{"compound": "Cs11Tl6Cl29", "space_group": "C2/m, No. 12", "method": "r2SCAN+rVV10", "average Bader volume of Cs [Å³]": 37.2, "average Bader volume of Tl [Å³]": 17.8, "average Bader volume of Cl [Å³]": 31.7}
{"compound": "Ca2RhGe2", "space_group": "C2/m, No. 12", "method": "r2SCAN meta-GGA", "average Bader volume of Ca [Å³]": 14.4, "average Bader volume of Rh [Å³]": 23.8, "average Bader volume of Ge [Å³]": 27.4}
{"compound": "Hf4IrPd3", "space_group": "Pm, No. 6", "method": "r2SCAN meta-GGA", "average Bader volume of Hf [Å³]": 14.0, "average Bader volume of Ir [Å³]": 25.1, "average Bader volume of Pd [Å³]": 21.9}
{"compound": "LiCuF5", "space_group": "C2/c", "method": "r2SCAN meta-GGA", "average Bader volume of Li [Å³]": 3.2, "average Bader volume of Cu [Å³]": 6.3, "average Bader volume of F [Å³]": 15.2}
{"compound": "Ba4BiIr3O12", "space_group": "C2/m, No. 12", "method": "r2SCAN meta-GGA", "average Bader volume of Ba [Å³]": 23.1, "average Bader volume of Bi [Å³]": 16.0, "average Bader volume of Ir [Å³]": 11.6, "average Bader volume of O [Å³]": 13.1}
{"compound": "Sc3AuC2", "space_group": "P6_3/mmc, No. 194", "method": "r2SCAN meta-GGA", "average Bader volume of Sc [Å³]": 10.1, "average Bader volume of Au [Å³]": 27.8, "average Bader volume of C [Å³]": 17.8}
{"compound": "Tl4PaU3S12", "space_group": "Im-3m", "method": "r2SCAN+rVV10", "average Bader volume of Tl [Å³]": 32.3, "average Bader volume of Pa [Å³]": 18.2, "average Bader volume of U [Å³]": 18.0, "average Bader volume of S [Å³]": 29.5}
{"compound": "Li3Sc3HfS8", "space_group": "R-3m, No. 166", "method": "r2SCAN meta-GGA", "average Bader volume of Li [Å³]": 3.8, "average Bader volume of Sc [Å³]": 10.0, "average Bader volume of Hf [Å³]": 11.9, "average Bader volume of S [Å³]": 29.3}
{"compound": "Pd3CuGa2", "space_group": "Ibam", "method": "r2SCAN meta-GGA", "average Bader volume of Pd [Å³]": 17.1, "average Bader volume of Cu [Å³]": 11.9, "average Bader volume of Ga [Å³]": 12.1}
{"compound": "RbTl2V3F12", "space_group": "R-3m", "method": "r2SCAN+U", "average Bader volume of Rb [Å³]": 22.8, "average Bader volume of Tl [Å³]": 33.4, "average Bader volume of V [Å³]": 7.8, "average Bader volume of F [Å³]": 14.9}
{"compound": "Y2MnRh3", "space_group": "R-3m, No. 166", "method": "r2SCAN meta-GGA", "average Bader volume of Y [Å³]": 14.9, "average Bader volume of Mn [Å³]": 13.3, "average Bader volume of Rh [Å³]": 21.2}
{"compound": "Sc5Pt4Au", "space_group": "P4/mmm, No. 123", "method": "r2SCAN meta-GGA", "average Bader volume of Sc [Å³]": 10.2, "average Bader volume of Pt [Å³]": 25.6, "average Bader volume of Au [Å³]": 26.7}